Calculated properties

We ran LDA on NiAuSn8 [C222] (remark: doubtful: it includes the strain energy of another functional's geometry) and found that its formation energy from the elements is -0.14 eV per atom.